{"formula": "polar orthorhombic (Pca21) ZrO2 with Sr on 6.25% of the cation sites and W on 6.25% of the cation sites", "case": "zero pressure, one Zr28Sr2W2O64 SQS", "xc": "r²SCAN+rVV10", "mean qB(Sr) [e]": 1.59, "mean qB(Zr) [e]": 2.69, "mean qB(W) [e]": 3.13, "mean qB(O) [e]": -1.32}